Computed values

rev-vdW-DF2 gives MoOCl₄ adsorbed on the Si-terminated Mo₃Si(110) surface pre-covered by 17.7 Mo nm⁻² (surface cell area 1.35 nm²) (remark: an adsorbed state may be short-lived; it may split as it lands) a shortest bond from adsorbate Mo to surface Mo of 2.75 Å, a shortest bond from adsorbate Cl to surface Mo of 2.37 Å, a shortest bond from adsorbate O to surface Mo of 2.04 Å, a longest Mo-Cl bond length within the adsorbate of 2.58 Å and a Mo-O bond length within the adsorbate of 2.22 Å.
rev-vdW-DF2 gives MoH2Cp2 adsorbed on Mo(321) precovered with 1.8 (Cp) per nm² (surface cell area 1.67 nm²) (remark: an adsorbate's ring lies on the surface, and has nearly left its metal; an adsorbed state may be short-lived; it may split as it lands) a shortest bond from adsorbate Mo to surface Mo of 2.88 Å, a shortest bond from adsorbate C to surface Mo of 2.14 Å, a shortest bond from adsorbate H to surface Mo of 1.95 Å, a longest C-C bond length within the adsorbate of 1.52 Å, a longest Mo-C bond length within the adsorbate of 2.38 Å and a longest Mo-H bond length within the adsorbate of 2.07 Å.